Simulation summary

## GeBrCl2 (space group C2/c, monoclinic)
r2SCAN+rVV10, from the Fermi surface results
mean plasma frequency: 2.13 eV

## AlTbB4 (space group Cmmm, orthorhombic)
r2SCAN, from the Fermi surface results
mean plasma frequency: 4.18 eV

## Al3Ti (space group I4/mmm, tetragonal)
r2SCAN, from the Fermi surface results
mean plasma frequency: 3.34 eV

## Al2GaAg (space group R-3m, rhombohedral)
r2SCAN+rVV10, from the Fermi surface results
mean plasma frequency: 9.17 eV

## beta-Mo2N
r2SCAN, from the Fermi surface results
mean plasma frequency: 5.25 eV

## TaMgBa2O6 (space group Fm-3m, cubic)
r2SCAN+rVV10, from the Fermi surface results
mean plasma frequency: 1.84 eV

## GaNi2Sc7 (space group Cmc2_1, orthorhombic)
r2SCAN, from the Fermi surface results
mean plasma frequency: 1.26 eV

## Bi2Po5 (space group R-3m, rhombohedral)
r2SCAN+D4, from the Fermi surface results
mean plasma frequency: 6.91 eV